Computed values

With PBEsol, we obtain for the ScYO3 (10-11) surface (R-3) (4.5 Å film) a surface energy of 1.42 J/m².